1. borophosphosilicate glass with three B and two P to 14 Si (modelled as Si28B6P4O75), one NH3 molecule, at one cell's bottleneck, in a ring of 9 Si, 1 B, 2 P and 12 O atoms, centred 2.25 Å from the nearest atom of the undisturbed glass, closest contact H to O 2.10 Å, at the transition state: r²SCAN+rVV10 (remark: the glass is a bond-switching model; the barrier is only a lower bound for its path; a lower path may be missing) net AIM charge on the molecule 0.02 e, greatest distance between bonded atoms of the molecule 1.017 Å, Δr$_{max}$ of the host atoms 0.57 Å, ΔE$_{strain}$ of the amorphous host 0.18 eV